W$_{3}$Co [No. 223] (cell parameters taken from V$_{3}$Co) was studied in SCAN, where its magnetization M equals 0.35 μ_B/atom.

Within HSE, Heusler Co2MnGa [Fm-3m] (+4.5% uniaxial strain along [111], other dimensions held) is found to have a magnetization M of 1.90 μ_B/atom. In the lab, unstrained Co2MnGa (cubic Heusler, Fm-3m) shows a saturation moment per atom of 1.01 μB.

Within DFT-LDA, HfVI$_{6}$ [No. 12] is found to have a magnetization M of 0.00 μ_B/atom.

Within HSE, KFe$_{2}$IO$_{6}$ [No. 146] is found to have a magnetization M of 0.00 μ_B/atom.

L12 PtNi3 [Pm-3m] (-1% biaxial strain in the (110) plane) was studied in DFT-LDA, where its magnetization M equals 0.44 μ_B/atom. In the lab, unstrained PtNi3 (Cu3Au type, Pm-3m) shows a saturation moment per atom of 0.415 μB (0 K, ordered state).

Within r²SCAN, Li3TbBi2 [P-3m1] is found to have a magnetization M of 0.99 μ_B/atom.

Within GGA-PBEsol, Ti$_{5}$MoN$_{6}$ [No. 189] is found to have a magnetization M of 0.16 μ_B/atom.

Within GGA-PBEsol, In2CoSn [P63/mmc] is found to have a magnetization M of 0.16 μ_B/atom.

Within DFT-LDA, Fe$_{3}$GaSi$_{2}$ [No. 191] is found to have a magnetization M of 0.00 μ_B/atom.

Fe3Co4Ge [P4/mmm] (at 8 GPa) was studied in GGA-PBEsol, where its magnetization M equals 1.74 μ_B/atom.

Within LAK, Co$_{3}$PtNi$_{2}$ [No. 156] is found to have a magnetization M of 1.23 μ_B/atom.

Within HSE, ErOF [R-3m] is found to have a magnetization M of 1.00 μ_B/atom.

Within LDA+U, Ba2V2Se2OF2 [I4/mmm] (+1.5% uniaxial strain along [100]) (remark: not the ground state) is found to have a magnetization M of 0.67 μ_B/atom.

MgFeF$_{6}$ [No. 148] ((0001) in-plane biaxial strain of +0.8%) was studied in r²SCAN (remark: doubtful: two programs disagree under PBEsol), where its magnetization M equals 0.50 μ_B/atom.

TiNiCo$_{5}$ [No. 123] was studied in AM05, where its magnetization M equals 1.08 μ_B/atom.

Co$_{2}$Ni$_{3}$Ag [No. 123] ((001) in-plane biaxial strain of +0.75%) was studied in MGGAC, where its magnetization M equals 0.97 μ_B/atom.